| Compound | Space group | Case | Functional | Work function [eV] |
|---|---|---|---|---|
| tetragonal terbium nickel antimonide (Tb5Ni2Sb) | I4/mcm | (001) slab, non-spin-polarized | r2SCAN+rVV10 | 3.9 |
| orthorhombic rubidium palladium sulfide (RbPd4S2) | Cmmm | (010) slab | DFT (r2SCAN) | 1.3 |
| orthorhombic calcium rhodium silicide (CaRh2Si) | Pnma | (010) slab | DFT (r2SCAN) | 3.5 |
| Ta3Sb | Pm-3n | (111) surface | DFT (r2SCAN) | 3.9 |
| tetragonal Mg4In5Al intermetallic | P4/m | (201) slab | DFT (r2SCAN) | 3.9 |
| Ho5Tl2Sb2 | Cmce | (401) surface | DFT (PBEsol) | 3.6 |
| orthorhombic Y3Ru2Ga9 intermetallic | Immm | (001) slab | DFT (r2SCAN) | 3.7 |
| rhombohedral Hf2NiGa3 intermetallic | R-3m | (02-21) slab | DFT (r2SCAN) | 4.1 |
| monoclinic CoPt3Bi8 intermetallic | P2/m | (110) slab, non-spin-polarized | r2SCAN+rVV10 | 4.6 |
| tetragonal Mg5Ag3 intermetallic | I4/mcm | (411) slab | DFT (r2SCAN) | 3.9 |
| Zr6AlO | R-3 | (21-31) surface | DFT (r2SCAN) | 4.1 |
| Sc3IrSi3 | Pnma | (201) surface | DFT (r2SCAN) | 3.7 |
| Ba3Ti3O8 | C2/m | (001) surface | DFT (r2SCAN) | 2.3 |
| ScV2Al4 | I4/mmm | (101) surface | DFT (r2SCAN) | 4.6 |
| cubic Li2PdIn intermetallic | F-43m | (110) slab | DFT (PBEsol) | 3.9 |
| tetragonal Zr2Cd intermetallic | I4/mmm | (109) slab | DFT (r2SCAN) | 3.7 |
| monoclinic niobium chromium carbide (Nb2Cr2C3) | C2/m | (101) slab, non-spin-polarized | DFT (PBEsol) | 3.9 |
| cubic Ni7Pt intermetallic | Fm-3m | (110) slab | DFT (r2SCAN) | 4.6 |
| Sr2Pt4In3 | Cmce | (101) surface | DFT (r2SCAN) | 3.7 |
| EuRuB4 | Pbam | (041) surface | DFT (r2SCAN) | 3.7 |
| orthorhombic niobium carbide (Nb2C) | Pbcn | (121) slab | DFT (r2SCAN) | 4.4 |
| tetragonal neodymium rhodium palladium boride (Nd2Rh2Pd4B) | P4/mmm | (112) slab | DFT (r2SCAN) | 4.0 |
| orthorhombic platinum germanide (Pt2Ge3) | Pnma | (001) slab | DFT (r2SCAN) | 4.7 |
| InHf3C2 MAX phase | - | (10-10) slab | DFT (r2SCAN) | 3.7 |
| hexagonal LaAg2Zn3 intermetallic | P6/mmm | (11-20) slab | DFT (r2SCAN) | 3.7 |
| BiTe | P-3m1 | (0001) surface | r2SCAN+rVV10 | 4.6 |
| B20 MnSi | P2_13 | (201) slab | r2SCAN+rVV10 | 4.5 |
| tetragonal Fe5Pd7 intermetallic | P4/mmm | (113) slab | DFT (r2SCAN) | 4.7 |
| tetragonal palladium germanide (Pd21Ge8) | I4_1/a | (101) slab | r2SCAN+rVV10 | 4.8 |
| tetragonal lanthanum cobalt boride (LaCo2B2) | I4/mmm | (001) slab, non-spin-polarized | DFT (r2SCAN) | 1.9 |
| rhombohedral yttrium iridium oxide (Y3IrO6) | R-3 | (0001) slab | DFT (r2SCAN) | 4.7 |
| orthorhombic TaNb12Al3 intermetallic | Pmmm | (101) slab | DFT (r2SCAN) | 4.1 |